PBE run on Ti₃C₂Ge [P6₃/mmc], Nb on the Ti site (6-fold site), 1 in 24 finished: density of states within about 0.4 eV of the Fermi level = 0.312 states/eV per atom